crystal, symmetry, case, theory, remark, result
gallium(III) arsenide, F-43m, "Zr_Ga at the (110) APB, after in-plane sliding from the ideal configuration, defect charge +1, with respect to the same defect in the bulk", r²SCAN (VASP), not checked against measurements, "relative energy of the site adjacent to 1 Ga and 3 As atoms at a distance of 0.9 Å from the middle of the fault 0.564 eV; E_seg (3.0 Å from the fault midplane, coordinated by 4 As) -0.074 eV; E_seg (5.0 Å from the fault midplane, coordinated by 4 As) -0.027 eV; E_seg (7.0 Å from the fault midplane, coordinated by 4 As) -0.017 eV"
silicon carbide, P6_3mc, "interstitial He at the (4,1) stacking fault on the (0001) plane, 4H polytype, Zhdanov notation read towards the Si face, charge state 0, referenced to its most stable bulk site", r²SCAN (VASP), not checked against measurements, "site energy E_site for a position adjacent to 4 Si and offset 0.9 Å from the middle of the fault toward the cation-polar face 0.575 eV; site energy at 0.9 Å from the fault center toward the anion face, next to 4 C 1.098 eV; site energy E_site for a position adjacent to 4 C and offset 1.6 Å from the middle of the fault toward the cation-polar face 1.093 eV; site energy at 1.6 Å from the fault center toward the anion face, next to 4 Si 0.578 eV; site energy E_site for a position adjacent to 3 Si and 3 C, offset 3.7 Å from the middle of the fault toward the cation-polar face -0.009 eV; site energy E_site for a position adjacent to 4 Si and offset 8.5 Å from the middle of the fault toward the cation-polar face 0.592 eV"
Ge, Fd-3m, "interstitial Au at the intrinsic stacking fault on (111), charge +1, relative to its lowest site in the bulk", r²SCAN (VASP), not checked against measurements; the reference site may not be converged, "E_seg (11.5 Å from the fault midplane, coordinated by 6 Ge) 0.005 eV; E_seg (13.1 Å from the fault midplane, coordinated by 6 Ge) 0.030 eV"